DFT results

NiCsO2 [Cmce] by r2SCAN+U => formation energy -1.19 eV per atom